{"formula": "alpha-quartz SiO2(0001) slab", "sg": "P3221", "case": "9.1 Å slab", "xc": "DFT-LDA", "remark": "doubtful: it includes the strain energy of another functional's geometry", "E_surf [J m-2]": 2.55, "lab value": "SiO2 (quartz, P3121): mean surface energy 0.78 J/m² (powder)"}
{"formula": "W2Co2BP", "sg": "Pmn21", "xc": "DFT-LDA", "density of states N(E) averaged over approximately EF ± 0.4 eV [states/eV per atom]": 0.618}
{"formula": "ordered Sn0.4Ge0.3Si0.3", "sg": "Imm2", "case": "aluminum at the tin position (AlSn) (next to 2 Si and 2 Sn), dopant: Al, 12.5%", "xc": "DFT (PBE)", "density of states N(E) averaged over approximately EF ± 0.4 eV [states/eV per atom]": 0.112}
{"formula": "GaBAs2(11-20) slab", "sg": "R3m", "case": "7.4 Å slab", "xc": "HSE03", "computed min. direct gap [eV]": 1.533}
{"formula": "TiNb2CN2(10-10) slab", "sg": "P-3m1", "case": "8.1 Å slab", "xc": "DFT-LDA", "remark": "doubtful: it includes the strain energy of another functional's geometry", "E_surf [J m-2]": 3.08}
{"formula": "PbSO3", "sg": "Pnma", "xc": "optB88-vdW", "remark": "doubtful: it includes the strain energy of another functional's geometry", "E_form [eV per atom]": -1.54, "lab value": "formation enthalpy -657 kJ/mol (298.15 K)"}
{"formula": "ZrWN2", "sg": "P-6", "case": "titanium at the zirconium position (TiZr) (6-fold site), dopant: Ti, 16.7%", "xc": "DFT (PBE)", "density of states N(E) averaged over approximately EF ± 0.4 eV [states/eV per atom]": 0.165}
{"formula": "calcite-type GaBO3", "case": "tin at the boron position (SnB), 1-in-8 replacement", "xc": "DFT-LDA", "remark": "doubtful: it includes the strain energy of another functional's geometry", "substitution energy E_sub [eV]": 6.95}
{"formula": "CoNi3", "sg": "P63/mmc", "case": "(0001) surface, 8.0 Å film", "xc": "DFT-LDA", "density of states N(E) averaged over approximately EF ± 0.2 eV [states/eV per atom]": 1.444, "spin polarisation in the vicinity of the Fermi level [%]": -75.27, "largest atomic spin magnetic moment [Bohr magnetons]": 1.712}
{"formula": "BaCdSbF", "sg": "P4/nmm", "case": "(100) surface, 9.3 Å film", "xc": "HSE06@PBE", "computed min. direct gap [eV]": 1.291}
{"formula": "ordered Mg0.5Zn0.5Se", "sg": "R3m", "xc": "DFT (PBEsol)", "E_form [eV per atom]": -0.92}
{"formula": "W3SeS5", "case": "2D form", "xc": "DFT (PBEsol)", "remark": "doubtful", "E_vac − E_VBM [eV]": 5.45}